Simulation summary

initially bare Rh(111), after adsorbing 5.4 O per nm² (0.75 nm² cell) was studied in r²SCAN+rVV10 (remark: r2SCAN+rVV10's magnetism here may be an artefact; this method missed its lab check on level shifts), where its work function Φ equals 5.96 eV and its work function change upon surface modification equals 0.72 eV.

P-covered RuAl(110) surface with Al/Ru termination (atomic P adlayer) (1.01 nm² cell) was studied in rev-vdW-DF2, where its eΦ at an adsorbate coverage of 7.9 per nm² equals 5.34 eV, its Δq_Bader per adsorbate (mean, negative for electron gain) at 7.9 nm⁻² equals -0.32 e, its eΦ at an adsorbate coverage of 9.9 per nm² equals 5.47 eV, its Δq_Bader per adsorbate (mean, negative for electron gain) at 9.9 nm⁻² equals -0.30 e, its eΦ at an adsorbate coverage of 11.8 per nm² equals 5.10 eV and its Δq_Bader per adsorbate (mean, negative for electron gain) at 11.8 nm⁻² equals -0.27 e.

the ZrN(100) surface carrying 9.5 adsorbed oxygen atoms per nm², with no adsorbates beforehand (0.84 nm² cell) was studied in RPBE//r²SCAN+rVV10 (remark: a rebuilt layer, which a real surface needn't reach; the slab may be too thin), where its work function Φ equals 4.61 eV and its work function change upon surface modification equals 2.49 eV.

Within rev-vdW-DF2, an adsorbate layer of OH on Ni2Al3(10-11) with Al termination (1.21 nm² cell) (remark: the surface itself rearranges) is found to have an eΦ at an adsorbate coverage of 8.3 per nm² of 3.39 eV, a Δq_Bader per adsorbate (mean, negative for electron gain) at 8.3 nm⁻² of -0.90 e, an eΦ at an adsorbate coverage of 12.4 per nm² of 3.62 eV and a Δq_Bader per adsorbate (mean, negative for electron gain) at 12.4 nm⁻² of -0.88 e.

A free-standing 0.92 nm diameter [001] nanowire of HfSi2 (Cmcm) (15 atoms per repeat, as Hf5Si10) was studied in PBEsol on rescaled r²SCAN geometries (remark: this method missed its lab check on elements' work functions; partly reconstructed from the ideal cut), where its work function equals 4.37 eV.

Within PBEsol on rescaled r²SCAN geometries, an isolated 1.17 nm thick (110) slab of Nb (#229) (5 atomic layers, with 6.4 O atoms/nm² adsorbed in an ordered layer on the top face) (remark: this method missed its lab check on elements' work functions) is found to have a work function Φ averaged over both faces of 4.70 eV.

A free-standing 0.78 nm diameter [110] nanowire of ScAl (Pm-3m) (12 atoms per repeat, as Al6Sc6) was studied in RPBE on rescaled r²SCAN geometries (remark: this method missed its lab check on elements' work functions), where its work function equals 3.24 eV.

Within rev-vdW-DF2, a layer of adsorbed CO on the Al/Cu-terminated (101) facet of θ-CuAl2 (1.41 nm² cell) (remark: the surface itself rearranges) is found to have an eΦ at an adsorbate coverage of 8.5 per nm² of 4.83 eV, a Δq_Bader per adsorbate (mean, negative for electron gain) at 8.5 nm⁻² of -1.47 e, an eΦ at an adsorbate coverage of 10.7 per nm² of 4.83 eV, a Δq_Bader per adsorbate (mean, negative for electron gain) at 10.7 nm⁻² of -1.23 e, an eΦ at an adsorbate coverage of 12.8 per nm² of 4.78 eV and a Δq_Bader per adsorbate (mean, negative for electron gain) at 12.8 nm⁻² of -1.08 e.

Within RPBE on rescaled r²SCAN geometries, a freestanding nanowire (growth direction [001], diameter 0.84 nm) of ZrSi2 (#63) (12 atoms per repeat, as Zr4Si8) (remark: this method missed its lab check on elements' work functions) is found to have a work function of 3.86 eV.

An isolated 2.4 nm thick (111) slab of ScAl2 (#227) (21 atomic layers, both faces Al-terminated and cut 1.64 Å above the next Sc layer) was studied in r2SCAN meta-GGA (remark: this method missed its lab check on elements' work functions), where its work function equals 4.39 eV.

A free-standing 1.19 nm thick (0001) film of Co (P63/mmc) (6 atomic layers, with 9.6 F atoms/nm² adsorbed in an ordered layer on the top face) was studied in DFT (PBEsol) (remark: this method missed its lab check on elements' work functions), where its work function Φ averaged over both faces equals 5.56 eV.

A freestanding nanowire (growth direction [100], diameter 0.48 nm) of Al2Au (#225) (6 atoms per repeat, as Al4Au2) was studied in r2SCAN meta-GGA (remark: this method missed its lab check on elements' work functions), where its work function equals 4.02 eV.

Within rev-vdW-DF2//r²SCAN+rVV10, bare W(110) following bromine adsorption, 10.6 × 10¹⁴ cm⁻² Br added (0.85 nm² cell) (remark: r2SCAN+rVV10 missed its lab check on level shifts) is found to have a work function Φ of 4.94 eV and a work function change upon surface modification of -0.06 eV.

bare Ag(111) following fluorine adsorption, 20.8 × 10¹⁴ cm⁻² F added (0.86 nm² cell) was studied in RPBE//r²SCAN+rVV10 (remark: a rebuilt layer, which a real surface needn't reach; r2SCAN+rVV10 missed its lab check on level shifts), where its work function Φ equals 6.68 eV and its work function change upon surface modification equals 2.42 eV.

Within PBEsol on rescaled r²SCAN geometries, an isolated 1.75 nm thick (100) slab of CoSi (#198) (32 atomic layers, both faces Co/Si-terminated and cut 0.87 Å above the next Co/Si layer, with 5.2 H atoms/nm² adsorbed in an ordered layer on the top face) (remark: this method missed its lab check on elements' work functions) is found to have a work function Φ averaged over both faces of 4.68 eV.

bare Pd(111) following chlorine adsorption, 15.3 × 10¹⁴ cm⁻² Cl added (0.79 nm² cell) was studied in rev-vdW-DF2//r²SCAN+rVV10 (remark: a rebuilt layer, which a real surface needn't reach; its electronic state is in doubt; r2SCAN+rVV10 missed its lab check on level shifts; r2SCAN+rVV10's magnetism here may be an artefact), where its work function Φ equals 6.07 eV and its work function change upon surface modification equals 0.57 eV.

Within RPBE on rescaled r²SCAN geometries, an isolated 0.39 nm thick (111) slab of TaC (#225) (3 atomic layers, both faces Ta-terminated) (remark: this method missed its lab check on elements' work functions) is found to have a work function of 4.64 eV.

An isolated 1.09 nm thick (111) slab of AlNb3 (#223) (15 atomic layers, both faces Al-terminated) was studied in RPBE on rescaled r²SCAN geometries (remark: this method missed its lab check on elements' work functions), where its work function equals 3.83 eV.

an adlayer of Al(CH3) on Al/Cu-terminated η2-CuAl(001) (axes b < c < a) (1.23 nm² cell) was studied in rev-vdW-DF2, where its eΦ at an adsorbate coverage of 8.9 per nm² equals 4.46 eV, its Δq_Bader per adsorbate (mean, negative for electron gain) at 8.9 nm⁻² equals 0.31 e, its eΦ at an adsorbate coverage of 9.7 per nm² equals 4.37 eV, its Δq_Bader per adsorbate (mean, negative for electron gain) at 9.7 nm⁻² equals 0.33 e, its eΦ at an adsorbate coverage of 10.6 per nm² equals 4.29 eV and its Δq_Bader per adsorbate (mean, negative for electron gain) at 10.6 nm⁻² equals 0.31 e.

Within r2SCAN meta-GGA, an isolated 1.13 nm thick (112) slab of NbAs (#109) (10 atomic layers, unlike faces with the top one Nb-terminated, with 3.2 F atoms/nm² adsorbed in an ordered layer on the top face) (remark: this method missed its lab check on elements' work functions; magnetic here, unlike the bulk, perhaps spuriously) is found to have a work function Φ averaged over both faces of 4.46 eV.

Within PBEsol on rescaled r²SCAN geometries, an isolated 0.67 nm thick (100) slab of NbP (#109) (4 atomic layers, with 2.6 H atoms/nm² adsorbed in an ordered layer on the top face) (remark: this method missed its lab check on elements' work functions) is found to have a work function Φ averaged over both faces of 4.62 eV.

Within r2SCAN meta-GGA, a freestanding nanowire (growth direction [100], diameter 2.04 nm) of MoSi2 (#139) (78 atoms per repeat, as Mo26Si52) (remark: this method missed its lab check on elements' work functions; magnetic here, unlike the bulk, perhaps spuriously) is found to have a work function of 4.55 eV.

An isolated 1.34 nm thick (0001) slab of Re (#194) (6 atomic layers) was studied in RPBE on rescaled r²SCAN geometries (remark: this method missed its lab check on elements' work functions), where its work function equals 4.75 eV.

C5H5 adsorbed on Ir(100) (1.19 nm² cell) was studied in rev-vdW-DF2 (remark: a forced packing, past saturation), where its eΦ at an adsorbate coverage of 4.2 per nm² equals 4.14 eV and its Δq_Bader per adsorbate (mean, negative for electron gain) at 4.2 nm⁻² equals -0.25 e.

An isolated 4.96 nm thick (010) slab of TiSi2 (#63) (36 atomic layers, both faces Si-terminated and cut 1.99 Å above the next Ti layer) was studied in PBEsol on rescaled r²SCAN geometries (remark: this method missed its lab check on elements' work functions), where its work function equals 5.18 eV.

Within PBEsol on rescaled r²SCAN geometries, a free-standing 0.77 nm thick (010) film of RhSi (Pnma) (5 atomic layers) (remark: this method missed its lab check on elements' work functions) is found to have a work function of 4.88 eV.

Within rev-vdW-DF2, atomic H adsorbed on the Al-terminated (110) surface of D0₂₃ ZrAl3 (1.47 nm² cell) (remark: the surface itself rearranges) is found to have an eΦ at an adsorbate coverage of 23.8 per nm² of 4.89 eV and a Δq_Bader per adsorbate (mean, negative for electron gain) at 23.8 nm⁻² of -0.75 e.

bare Ru(10-10) following fluorine adsorption, 8.7 × 10¹⁴ cm⁻² F added (0.92 nm² cell) was studied in RPBE//r²SCAN+rVV10 (remark: its electronic state is in doubt; r2SCAN+rVV10 missed its lab check on level shifts; r2SCAN+rVV10's magnetism here may be an artefact), where its work function Φ equals 6.22 eV and its work function change upon surface modification equals 1.66 eV.

Within PBEsol on rescaled r²SCAN geometries, an isolated 0.59 nm thick (001) slab of TaAs (#109) (4 atomic layers, unlike faces with the top one Ta-terminated, with 8.4 O atoms/nm² adsorbed in an ordered layer on the top face) (remark: this method missed its lab check on elements' work functions) is found to have a work function Φ averaged over both faces of 5.10 eV.

initially bare CoSi2(111), ending in a Si-Co-Si trilayer, after adsorbing 8.2 Cl per nm² (1.10 nm² cell) was studied in rev-vdW-DF2//r²SCAN+rVV10, where its work function Φ equals 5.88 eV and its work function change upon surface modification equals 0.58 eV.

Within r2SCAN meta-GGA, an isolated 1.62 nm thick (10-10) slab of NbSi2 (#180) (23 atomic layers, both faces Si-terminated and cut 0.66 Å above the next Si layer) (remark: this method missed its lab check on elements' work functions) is found to have a work function of 4.41 eV.

Within RPBE on rescaled r²SCAN geometries, an isolated 2.97 nm thick (111) slab of OsSi (#221) (35 atomic layers, both faces Si-terminated) (remark: this method missed its lab check on elements' work functions) is found to have a work function of 4.92 eV.